DFT results

compound, space group, theory, result
ErAg2In, Fm-3m, PET-OMat-S (machine-learned potential), formation energy -0.36 eV/atom
Al5PSb4, R3m, HISS, calculated band gap 1.27 eV